{"formula": "TaBa2O5", "sg": "No. 62", "case": "(101) slab, terminated by 2 O over Ba, from the bulk band edges", "xc": "r2SCAN meta-GGA", "electron affinity [eV]": 4.37}
{"formula": "57R-carborundum", "case": "(01-12) slab, terminated by SiC (out of Si4C4) over half a plane of Si4C4, half a plane of Si4C4, Si2C2 (out of Si3C3), Si4C3 (out of Si4C4) and Si4C4, from the bulk band edges", "xc": "r2SCAN meta-GGA", "electron affinity [eV]": 3.75, "measured": "SiC (6H, P63mc): electron affinity = 3.3 eV"}
{"formula": "orthorhombic nickel monosilicide", "sg": "No. 62", "case": "vanadium–vacancy pair moving on the Ni sublattice", "xc": "r2SCAN meta-GGA", "remark": "The search reached its limit of time before it had tried every likely hop, so a lower path is likelier than usual", "migration barrier E_m in the [0 1 0] direction [eV]": 2.21, "highest solute-jump saddle-point energy E_sp [eV]": 1.51, "upper-bound estimate of the three-dimensional migration energy barrier [eV]": 2.58}
{"formula": "α-aluminum(III) oxide", "case": "complex of an O interstitial and Y on the Al site (O_i–Y_Al)", "xc": "r2SCAN meta-GGA", "binding energy ((Y_Al–O_i) (q = +2) formed from Y_Al (q = +1) + O_i (q = +1), positive means attraction) [eV]": 0.34, "binding energy ((Y_Al–O_i) (q = +1) formed from Y_Al (q = 0) + O_i (q = +1), positive means attraction) [eV]": 0.64, "binding energy ((Y_Al–O_i) (q = 0) formed from Y_Al (q = 0) + O_i (q = 0), positive means attraction) [eV]": 0.59}
{"formula": "rock salt rubidium fluoride", "case": "Schottky pair", "xc": "RPA+ on HSE06's orbitals", "formation energy for well-separated, fully charged defects [eV]": 2.32}
{"formula": "RhLa", "sg": "No. 63", "case": "(001) slab, terminated by RhLa over RhLa", "xc": "r2SCAN meta-GGA", "outward shift δz of outer La atoms with respect to mid-slab [Å]": -0.02, "outward shift δz of outer Rh atoms with respect to mid-slab [Å]": -0.14}
{"formula": "bazirite (barium zirconium trisilicate)", "case": "Si_Zr + Zr_Si antisite pair, charge: 0", "xc": "r2SCAN meta-GGA", "formation energy of a close antisite pair [eV]": 3.03}
{"formula": "Sr3B2S6", "sg": "No. 15", "case": "Cl on the S site (Cl_S), 8f (0.22, 0.31, 0.78)", "xc": "r²SCAN with HSE06 band edges", "emission FWHM at 300 K for hole capture in charge state 0 [eV]": 0.63}
{"formula": "RhNb3", "sg": "No. 223", "case": "(111) slab, terminated by 3 Nb over Rh", "xc": "r2SCAN meta-GGA", "workfunction [eV]": 3.72}
{"formula": "CdZn3Se4", "sg": "Amm2", "case": "interstitial H", "xc": "DD-RSH-CAM", "(-1/+1) level relative to the valence band maximum [eV]": 1.84, "(-1/+1) level's depth below the conduction band minimum [eV]": 0.77}
{"formula": "Hf0.625Zr0.375O2", "sg": "No. 61", "case": "substitutionally disordered alloy", "xc": "r2SCAN meta-GGA", "enthalpy of formation [eV atom⁻¹]": -3.76}
{"formula": "Ti4Sr4O11", "sg": "No. 38", "case": "(100) slab, terminated by Ti2O3 over 2 O and, on the other side, terminated by 2 O over 2 Sr", "xc": "r2SCAN meta-GGA", "average surface energy of the two slab faces [J/m2]": 1.10, "half the trace of the mean surface stress tensor (tensile positive) [N/m]": 1.4}
{"formula": "güggenite (MgCu2O3)", "case": "(001) slab, terminated by Mg over O and 2 Cu", "xc": "r2SCAN meta-GGA", "specific surface energy [J/m2]": 0.82}
{"formula": "Bi3Sr4", "sg": "No. 220", "case": "(310) slab, terminated by SrBi2 over 2 Sr and, on the other side, terminated by Sr over Bi", "xc": "r²SCAN+rVV10", "average surface energy of the two slab faces [J/m2]": 0.64, "half the trace of the mean surface stress tensor (tensile positive) [N/m]": 0.4}
{"formula": "Cu3Ga3SiSe8", "sg": "P-4", "case": "N on Se's site, site 4h at 0.25 0.25 0.39", "xc": "HSE06 hybrid DFT", "remark": "further charges may be stable", "(-1/0) level relative to the valence band maximum [eV]": 0.33, "(-1/0) level's depth below the conduction band minimum [eV]": 1.65}
{"formula": "3R-molybdenum(IV) telluride", "sg": "No. 160", "case": "Te vacancy (V_Te), 3a (0, 0, 0.25)", "xc": "r²SCAN+rVV10 with HSE06 band edges", "remark": "further charges may be stable", "emission FWHM at 300 K for hole capture in charge state -1 [eV]": 0.19}
{"formula": "Ba3As2P4O16", "sg": "C2/c", "case": "Se on As's site, in the growth that favours it most", "xc": "r²SCAN with HSE06 band edges", "remark": "further charges may be stable", "E_form at the VBM (q = +1) [eV]": -1.05, "E_form at the VBM (q = 0) [eV]": 1.61, "E_form at the VBM (q = -1) [eV]": 4.23}
{"formula": "Te2SeO7", "sg": "No. 31", "case": "(010) slab, terminated by O over Se, 2 O and O, from the bulk band edges", "xc": "HSE06 hybrid DFT", "electron affinity [eV]": 4.48}
{"formula": "CuBS2", "sg": "No. 4", "case": "(10-1) slab, terminated by Cu over S, from the bulk band edges", "xc": "r2SCAN meta-GGA", "electron affinity [eV]": 4.26}
{"formula": "Sn0.758Si0.242Se2", "sg": "No. 164", "case": "substitutionally disordered alloy", "xc": "r²SCAN+rVV10", "enthalpy of formation [eV atom⁻¹]": -0.41}
{"formula": "ScCo3B2", "sg": "P6/mmm", "case": "(10-10) surface, ending in ScCo over B", "xc": "r2SCAN meta-GGA", "workfunction [eV]": 4.40}
{"formula": "SbAsSe3", "sg": "No. 62", "case": "N on the Se site (N_Se), on the 4c site with fractional coordinates (0.3, 0.25, 0.71)", "xc": "r²SCAN+rVV10 with HSE06 band edges", "(-1/0) level relative to the valence band maximum [eV]": 0.00, "(-1/0) level's depth below the conduction band minimum [eV]": 0.93}
{"formula": "Ga2CuAsSe2", "sg": "No. 119", "case": "Si on the Ga site (Si_Ga)", "xc": "HSE06 hybrid DFT", "(0/+1) level relative to the valence band maximum [eV]": 0.89, "(0/+1) level's depth below the conduction band minimum [eV]": 0.00}
{"formula": "magnesium metaniobate", "sg": "No. 136", "case": "(100) slab, terminated by 3 O over MgNb2", "xc": "r2SCAN meta-GGA", "outward shift δz of outer O atoms with respect to mid-slab [Å]": 0.08}